Calculated properties

crystal; symmetry; system; theory; remark; result
K2PbS3SeTh; Pm; -; HSE06; -; computed smallest direct gap 2.753 eV
HfPt2Se5Te; Cm; -; optB88-vdW; -; ΔE_f -0.62 eV per atom
TaVFe4Ga2; I4/mmm; -; MACE-MPA-0 (machine-learned potential); -; "c44 120.5 GPa; Hill-averaged Poisson ratio 0.302; longitudinal sound velocity v_l (polycrystalline) 5.668 km/s; aggregate shear-wave velocity V_S 3.017 km/s; θ_D from the mean sound velocity 431.3 K"
Cl2Ir2OS; Pm; -; HSE06+D3; -; computed energy band gap 2.40 eV
Mg2SSe4Zn3; R3m; -; GGA-PBEsol; -; "c13 37.17 GPa; c33 107.5 GPa; c44 15.86 GPa; Hill-averaged Poisson ratio 0.338; longitudinal sound velocity v_l (polycrystalline) 4.516 km/s; aggregate shear-wave velocity V_S 2.235 km/s"
BNaO4Ti; I-4; -; EV93; -; m_e* 4.97 m0
Ge3Pb; I-42d; -; r2SCAN+rVV10+SOC; -; volume 26.5 Å³/atom
Ta4W; R-3m; -1.5% uniaxial strain along [11-20]; r²SCAN; without LO-TO splitting; highest Γ-point phonon frequency 177 cm^-1